Crystal & Space group & Case & Theory & Remark & Result \\
\hline
Al$_{2}$PtTi & No. 225 & uniaxial [110] strain of +0.5% & AM05 & - & density of states within about 0.2 eV of the Fermi energy 0.849 states/eV per atom; Fermi velocity averaged over the Fermi surface 2.472 10⁵ m/s; spin polarization near E$_{F}$ 45.87 %; highest spin moment of any atom 1.275 Bohr magnetons \\
HfNbO₄ & #119 & - & PBEsol & doubtful & c-axis length 10.15 Å \\
LaO$_{2}$STi & No. 123 & - & PBE & - & formation energy per atom -2.5 eV/atom \\
FeNi7 & Cmmm & -2.4% uniaxial strain along [001] & EAM (force field) & - & cell volume per atom 11 Å3/atom \\